DFT results

compound; symmetry; system; method; result
La1 Mo2 N6 Y1; Pm, monoclinic; -2.4% [001] uniaxial strain; r2SCAN; "longest center-to-vertex distance in the Y coordination polyhedron 2.446 Å; mean strain normal to the load axis 0.692 %"
B2 Ni1 Y1; Amm2, orthorhombic; +1.5% [100] uniaxial strain; r2SCAN; "longest center-to-vertex distance in the Y coordination polyhedron 3.150 Å; mean strain normal to the load axis -0.247 %"
Cu1 Ir2 Y2; Immm, orthorhombic; -4.5% [010] uniaxial strain; r2SCAN; "longest center-to-vertex distance in the Y coordination polyhedron 3.543 Å; mean strain normal to the load axis 1.825 %"
Ge3 Y1; Cmcm, orthorhombic; -2% [010] uniaxial strain; r2SCAN; "longest center-to-vertex distance in the Y coordination polyhedron 3.224 Å; mean strain normal to the load axis 0.476 %"
Y2O3; Pbcn; at 15 GPa; r2SCAN; "longest center-to-vertex distance in the Y coordination polyhedron 2.334 Å; volume change -7.768 %"